DFT results

compound  case  functional  remark  solute segregation energy, referenced to a substitutional site in bulk CuAl₂ (negative values favour segregation) [eV]
Cl substituting for Al at the metastable form of the Σ5 (310)[001] symmetric tilt grain boundary in θ-CuAl2  substituting on the most open Al site, one solute atom per 0.91 nm²  r²SCAN  not checked against measurements; a lower structure may exist; the solute relaxes over 1 Å off that site  -0.88